Calculated properties

intermetallic Fe2Co3PdNi2 (space group Cmmm) | PET-OMat-S (machine-learned potential) (remark: without LO-TO splitting) | maximum zone-center phonon frequency (no LO-TO splitting) 268 cm⁻¹